{"compound": "Mg3Sb2", "space_group": "R-3c", "method": "r2SCAN+rVV10", "mean electron mass [m_e]": 0.38}